DFT results

We ran DFT-r2SCAN on the K2NiF4-type Ba2O4Zr (001) surface and found that its ionization potential is 3.90 eV.
We ran DFT-r2SCAN on Al3BN4 in Pmn2_1, #31 and found that its electronic permittivity by r2SCAN is 4.40.
When NiPd5 in P4/mmm is calculated with DFT-r2SCAN, the formation energy is -0.01 eV per atom.
When GdO4Rb2Sc in P2/c, #13 is calculated with DFT-HSE06, the formation energy is -2.70 eV per atom.
We ran DFT-r2SCAN on the CoNiTe2 (01-11) surface in P-3m1, #164 and found that its work function is 4.80 eV.
We ran r2SCAN+rVV10 on Bi3IO4 in Pna2_1, #33 and found that its formation energy is -1.28 eV per atom.
We ran the study of doping limits (r2SCAN+rVV10, against HSE06's band edges) on O8Ti3Tl4 in P-3m1, #164 and found that its p-type doping limit above the valence-band top is 0.80 eV and its n-type doping limit below the conduction-band bottom is 0.63 eV.
When CuSiTi in Pnma, #62 (spin-unpolarized) is calculated with DFT-r2SCAN, the volume is 13.6 Å³ per atom.